With HSE06 ΔSCF on r²SCAN geometries, we obtain for an O atom (of a hydroxyl; neighbours Zn at 2.00 Å (which has 5 O), Zn at 2.07 Å (4 O), In at 2.16 Å (6 O); H at 0.994 Å; 0.99 Å from the defect) at interstitial H (charge +1; as a hydroxyl; nearest metals Zn at 2.3 Å, Zn at 2.4 Å, Zn at 2.5 Å, In at 2.5 Å and In at 2.7 Å) in InGaZnO4 (amorphous) (remark: a learned potential made the glass; without the cell's charged background, about 0.2 eV higher per unit of positive charge) a core-level O 1s binding-energy shift (relative to its element's mean in the defect-free film) of 1.12 eV.